With r2SCAN meta-GGA, we obtain for the (112) facet of AgFeV2O7 in P-1, triclinic a surface energy of 0.45 J/m².
Calculations on the (103) surface of Hf3SiO8 in I-42m with r2SCAN+rVV10 yield a surface energy of 1.90 J/m².